compound, symmetry, case, theory, result
Ag3Bi, Pm-3m, "Cd_{Bi} center, 1 in 8", PET-OMAD-S (machine-learned potential), energy of substitution -0.3 eV
gallium(II) selenide, P63/mmc, "(11-20) slab, 7.7 Å film", GGA-PBE, surface formation energy 0.0 J/m2
alpha-nickel monosulfide, -, "(11-20) slab, 3.4 Å film", GGA-PBEsol, WF 5.0 eV
ordered Ta0.75Nb0.25NO, Cm, -, r2SCAN meta-GGA, lattice constant a 13.05 angstrom; length of lattice vector b 3.858 angstrom; lattice constant c 6.733 angstrom; conventional-cell β 107.7 deg